Simulation summary

We ran r2SCAN+U+rVV10 on monoclinic CrIrI$_6$ (space group #5) and found that its nearest-neighbour bond length d(Ir–I) is 2.68 angstrom and its nearest-neighbour bond length d(Cr–I) is 2.73 angstrom.

We ran r2SCAN+U+rVV10 on trigonal NiHfBr$_6$ (space group #163) and found that its nearest-neighbour bond length d(Ni–Br) is 2.57 angstrom and its nearest-neighbour bond length d(Hf–Br) is 2.61 angstrom.

When orthorhombic FeRh$_6$Al$_5$ (space group #65) is calculated with r2SCAN, the nearest-neighbour bond length d(Rh–Al) is 2.57 angstrom and the nearest-neighbour bond length d(Fe–Rh) is 2.58 angstrom.

We ran r2SCAN on tetragonal Sr$_4$LaMg$_5$ (space group #123) and found that its nearest-neighbour bond length d(La–Mg) is 3.47 angstrom and its nearest-neighbour bond length d(Sr–Mg) is 3.61 angstrom.

When hexagonal Ba$_4$Pd$_2$CuZn (space group #187) is calculated with r2SCAN+rVV10, the nearest-neighbour bond length d(Pd–Cu) is 2.60 angstrom, the nearest-neighbour bond length d(Pd–Zn) is 2.60 angstrom, the nearest-neighbour bond length d(Ba–Pd) is 3.29 angstrom and the nearest-neighbour bond length d(Ba–Zn) is 3.37 angstrom.

We ran r2SCAN+rVV10 on monoclinic Ag$_2$InTe$_3$ (space group #9) and found that its nearest-neighbour bond length d(Ag–Te) is 2.72 angstrom and its nearest-neighbour bond length d(In–Te) is 2.78 angstrom.

We ran r2SCAN on monoclinic Sc$_6$GeSe$_5$ (space group #12) and found that its nearest-neighbour bond length d(Sc–Ge) is 2.63 angstrom and its nearest-neighbour bond length d(Sc–Se) is 2.73 angstrom.

We ran r2SCAN on trigonal VCrGaN (space group #164) and found that its nearest-neighbour bond length d(V–N) is 2.01 angstrom, its nearest-neighbour bond length d(Cr–N) is 2.03 angstrom and its nearest-neighbour bond length d(V–Ga) is 2.68 angstrom.